Calculated properties

H-terminated Ge(110) except at the reaction site, reaction SnH3* → SnH* + H2(g) (elimination from an adsorbed fragment; the group's H leaves with one of its own H atoms) at two bonded surface atoms (Ge-SnH3 and Ge-H), surface cell area 1.36 nm²
functional: transition-state theory on HSE06-D3(BJ)//r²SCAN+rVV10
remark: not checked against measurements; a higher saddle may lie on the way; the surface rearranged as it relaxed
log10(k/s⁻¹) at 300 °C: 0.4
log10(k/s⁻¹) at 400 °C: 2.3
log10(k/s⁻¹) at 500 °C: 3.7

AsH3 on Si(100)(2×1) with a single NH2 and a single H on each dimer, the NH2 groups aligned on one side of the row, 0.85 intact molecules per nm²
functional: rev-vdW-DF2//r²SCAN+rVV10
remark: not checked against measurements
adsorbate binding energy E_b (more negative = stronger binding): -0.18 eV

a-Si3N4 with 4.3 NH2/nm² and 4.3 NH/nm², reaction [C2H3O2]* + Ru(dmbd)(CO)3 → [C2H3O2]Ru(dmbd)(CO)2* + CO (Ru(dmbd)(CO)3 = tricarbonyl(2,3-dimethylbutadiene)ruthenium) at a full inhibitor layer of acetic acid (bound by AcOH + NH2* → C2H3O2* + NH3; 4.3 per nm²), 1.16 nm² surface unit cell
functional: rev-vdW-DF2//r²SCAN+rVV10
remark: not checked against measurements; from a constrained structure, not a true saddle; its edge-sharing tetrahedra may be unusually reactive; one patch of a glass that a learned potential made; the slab has a lower form; the true top may be higher
TS energy relative to separated reactants: 1.44 eV
surface reaction barrier starting from the adsorbed state: 2.05 eV

low quartz (silica), O vacancy, spin magnetic moments of 0 and 1 μB in charge states +2 and +1, respectively
functional: DD-r²SCAN
remark: one charge is never the lowest (negative U)
(+2/+1) defect level above the top of the valence band: 4.93 eV
(+2/+1) defect level below the bottom of the conduction band: 5.65 eV

aqueous-phase scission of the silicon–germanium bond in SiH2(GeH3)-GeH3 (a molecular model for SiGe) by HF, associative pathway, 3 additional explicit waters, etchant concentration 1 mol/L
functional: LC-ωPBE-D3(BJ)/SMD//B3LYP-D4
remark: this method missed its lab check
ΔG_RC relative to isolated reactants (T = 25 °C): 25.9 kJ/mol
Gibbs free energy of the first intermediate (adduct) relative to the separated reactants at 25 °C: 83.1 kJ/mol
relative free energy of TS2 at 25 °C (Si-Ge cleavage, separated reactants taken as zero): 104.0 kJ/mol
relative Gibbs energy ΔG of INT2 (bond cleaved, incoming group bound to the central atom, 25 °C, separated reactants as zero): 103.6 kJ/mol
Gibbs free energy change from the separated reactants to the product complex at 25 °C: -28.5 kJ/mol

Ir(111), with a quarter layer of O in fcc hollows (2×2), N atom (bonded to 2 C and Sn; one of 2 alike) of intact adsorbed Sn(NMe2)4, coverage 0.98 per nm²
functional: r²SCAN on r²SCAN+rVV10 geometries
remark: partly dissociated, with a bond stretched by over 18%
ground-state QTAIM charge of N: -1.28 e
N Bader charge (core-hole state, incl. hole charge): -1.18 e
change in adsorbate Bader electron population from the ground state to the core-hole state (overestimates electron transfer): 0.65
max–min spread in initial-state N 1s chemical shifts among like atoms: 0.21 eV

pseudomorphic Mg on clean TiN(100)
functional: r²SCAN+rVV10
film strain from lattice misfit, fcc (100) at the same volume per atom as the unstrained state (positive for tension): -5.7 %

InGaZnO4 in the amorphous phase, Ga atom (bonded to 4 O; 3.19 Å from the defect) at interstitial H (charge -1; as H on metal; nearest metals Zn at 1.7 Å, Ga at 1.7 Å, Zn at 2.7 Å, Ga at 3.2 Å and Ga at 3.2 Å)
functional: DFT-r2SCAN
remark: such values missed their lab check; a learned potential made the glass; usually not the lowest form at this charge; the sign means little, as η is near 1
gallium-71 quadrupolar coupling C_Q: 10.3 MHz
asymmetry parameter of the nuclear quadrupole interaction: 0.91

unsupported (100) nanosheet of 8 cation layers taken from cubic rock-salt MgO (Fm-3m), 2 by 2 cell, each surface having taken up 1 H2O for every 35 Å²
functional: PBEsol on r²SCAN+rVV10 geometries
remark: not checked against measurements; sensitive to the arrangement of H
unsigned vacuum potential jump ΔV_vac between opposite faces: 0.00 eV

B substituting for Al at the 180° domain wall on (10-10) in wurtzite AlN, motion of a zigzag IDB* constrained to be planar, biaxial basal strain Δa/a = +4%, one defect (q = 0) in each 94 Å² of wall
functional: LDA on r²SCAN+rVV10 geometries
remark: not checked against measurements; the path didn't fully converge
ΔE‡ of the domain-wall step through the defect, easier direction: 1.751 eV
energy barrier for the DW to step through the point defect, hard direction of motion: 1.811 eV
overall barrier to wall passage through the defect, lower-barrier direction: 1.880 eV
highest overall energy barrier for domain-wall motion past the defect in the harder direction: 1.881 eV

GaAs (space group F-43m), C on As's site at the Ga core of the Lomer edge dislocation, Burgers vector 1/2⟨110⟩, line along ⟨110⟩, glide plane (001), core structure: 5/7 ring, one defect per 16.0 Å of line
functional: DFT-r2SCAN
remark: this method missed its lab check in Si; includes the potential of a charged line, which depends on the cell; the crystal between the cell's cores is strongly sheared
dislocation binding energy for a Fermi level 0.24 eV above the valence band maximum, positive if attractive: 0.55 eV
dislocation binding energy for a Fermi level 0.37 eV above the valence band maximum, positive if attractive: 0.42 eV

bare amorphous HfO2, etch step CH3Cl(g) → CH3 (on 1 O) + Cl (on 1 Hf) (CH3Cl breaking its C-Cl bond), 1.19 nm² cell
functional: ωB97M-V//r²SCAN+rVV10
remark: not checked against measurements; one patch of a glass that a learned potential made
E(TS) − E(adsorbed state): 1.52 eV
TS energy relative to separated reactants: 0.45 eV
barrier height for the reverse reaction: 2.31 eV

clean (010)-oriented NiSi surface (Pnma convention, b shorter than a and c), Cl atom (in ClH2Si; bonded to Si, and to Ni of the surface) of reacted SiH2Cl2 (split into ClH2Si (on Ni and Si) and Cl (on Si)), adsorption density 0.89 nm⁻²
functional: RPBE ΔSCF on r²SCAN+rVV10 geometries
remark: its lab check passed, but had no case like this; the thin slab distorts; the surface is metastable, as it has a lower form; other products may be lower
Cl 2p3/2 core-electron binding energy (CEBE) from E_F on a scale anchored to one measured line: 199.46 eV

amorphous indium gallium zinc oxide with an atomic ratio of In:Ga:Zn = 1:1:4, Zn atom (bonded to 5 O; 3.20 Å from the defect) at an O vacancy (charge 0; the missing O was bonded to 4 Zn; nearest metals Zn at 1.5 Å, Zn at 1.8 Å, Zn at 1.9 Å, Zn at 3.2 Å and Zn at 3.3 Å)
functional: HSE06 on r²SCAN geometries
remark: such values missed their lab check; a learned potential made the glass
⁶⁷Zn C_Q: -3.9 MHz

SiClI2* → SiI2* + Cl* on Co/Si-terminated CoSi(100)
functional: rev-vdW-DF2
remark: this method missed its lab check
E_a from the adsorbed reactant: 0.37 eV

aqueous [VOCl(OH)(H2O)3]⁺ ion, S = 0 state in a distorted octahedral environment
functional: B3LYP-D4/C-PCM with no outer waters
vanadium–chlorine bond length: 2.244 Å
d(V–O_oxo): 1.562 Å
bond length R(V–OH): 1.760 Å
shortest V–O(water) distance: 2.076 Å
longest V–O(aqua) distance: 2.287 Å

amorphous indium gallium zinc oxide with an atomic ratio of In:Ga:Zn = 1:1:2, In atom (with a share of the trapped electrons; neighbours O at 2.17, 2.19, 2.23 and 2.28 Å; nearest metal Zn at 2.66 Å; 1.89 Å from the defect) at an O vacancy (charge 0; the missing O was bonded to 1 In, 1 Ga and 2 Zn; nearest metals Zn at 1.6 Å, In at 1.9 Å, Zn at 2.3 Å, Ga at 2.5 Å and Zn at 3.2 Å)
functional: DFT-r2SCAN
remark: a learned potential made the glass; it may ionize in a larger cell; includes a lasting rearrangement of the glass
change in s-orbital occupation in the atomic sphere relative to the same atom in the defect-free structure: 0.16

the reaction MoH* + H* → Mo* + H2* on Mo(321)
functional: harmonic transition-state theory on optB88-vdW//rev-vdW-DF2
remark: the same calculation in rev-vdW-DF2 missed its lab check on barriers; probably too high; no saddle, and the path may rise further
base-10 logarithm of the per-site forward rate constant in s⁻¹ at 200 °C and unit coverages: 2.4
base-10 logarithm of the per-site forward rate constant in s⁻¹ at 300 °C and unit coverages: 4.5
base-10 logarithm of the per-site forward rate constant in s⁻¹ at 400 °C and unit coverages: 6.0
300 °C reverse rate constant per site at unit coverages, log10(k/s⁻¹): 13.1

gas-phase dissociation MnCpF → MnCp + F
functional: PBE0-D3(BJ)//ωB97X-D3(BJ)
remark: not checked against measurements
energy required to break the bond at T = 0 K: 5.32 eV

cleavage of NH* to H* + N* on Ru(0001) predosed to a coverage of 9.8 NH/nm², 1.02 nm² surface supercell
functional: r²SCAN+rVV10//rev-vdW-DF2
remark: the same calculation in rev-vdW-DF2 missed its lab check on clean surfaces' barriers; the layer rearranges into a higher form than its reference, and a lower one may exist
E_a from the adsorbed reactant: 1.22 eV
transition-state energy relative to the separately adsorbed products: 0.85 eV
change in transition-state energy from the clean surface, with both energies relative to the gas: 1.19 eV

clean (0001) surface of ruthenium in comparison with amorphous SiO2 bearing 4.1 OH per square nanometer, initial uptake of (1,3-cyclohexadiene)(p-cymene)ruthenium after the inhibitor acetic acid (100 Pa; a full layer wherever it stays), at 10 Pa precursor
functional: transition-state theory on optB88-vdW//r²SCAN+rVV10 (no better than guessing on published processes)
remark: r2SCAN+rVV10 missed its lab check on sticking probabilities; first steps on ideal surfaces, not a film's selectivity; one patch of a glass that a learned potential made; the limits are for a further step that takes 1 s or no time; the slab has a lower form; this approach missed its lab check on selectivity; uptake on Ru(0001) is rough; uptake on SiO2 may be too low
lower limit of log10 of the uptake-rate ratio Ru(0001)/SiO2 at 150 °C: -19.4
log10(uptake rate on Ru(0001) / uptake rate on SiO2) at 150 °C, upper limit: -6.5

gas-phase reaction V(OMe)4 → VH(OMe)3 + HCHO
functional: transition-state theory on CCSD(T)//PBE0-D3(BJ)
remark: not checked against measurements; the saddle lies below the separated products
log10 of the high-pressure-limit rate constant in s⁻¹ at 200 °C: -11.0
log10 of the high-pressure-limit rate constant in s⁻¹ at 300 °C: -6.6
log10 of the high-pressure-limit rate constant in s⁻¹ at 400 °C: -3.5

amorphous indium gallium zinc oxide with an atomic ratio of In:Ga:Zn = 4:2:3, O atom (bonded to 1 In and 3 Zn at 2.00 to 2.08 Å), pristine structure from quench run 5
functional: LAK on r²SCAN geometries
remark: such values missed their lab check; a learned potential made the glass
¹⁷O quadrupole coupling constant (C_Q): -1.88 MHz

borophosphosilicate glass (Si28B6P4O75, B:P:Si = 3:2:14), reaction B-O + H2O → B-OH + H-O of one molecule with one B-O bond, for one 1.37 Å B–O bond chosen for a low-energy transition state, attacked B bonded to 3 O, leaving O bonded to 1 B and 1 Si with a bond angle of 123°
functional: transition-state theory on r²SCAN+rVV10
remark: not checked against measurements; the glass is a bond-switching model; no tunnelling or back reaction
log10 of the pre-exponential factor in s⁻¹ at 900 °C, including the zero-point contribution: 13.9